DFT results

## GdOs2Al2B (space group P4/mmm)
r2SCAN results
abs(m_spin) on Gd (SOC): 7.00 μB
total ms (with SOC): 7.12 μB per formula unit